* clean Ge(100)-p(2×2) with buckled dimers, I atom (bonded to Ge of the surface; one of 2 alike) of reacted SiI4 (split into I2Si (on Ge) and 2 × I (on Ge)), 0.78 nm⁻² coverage: r2SCAN+rVV10 (remark: other products may be lower) I–Ge bond length to the surface 2.59 angstrom, height h above the top non-H atom of the adsorbate-free slab 1.8 angstrom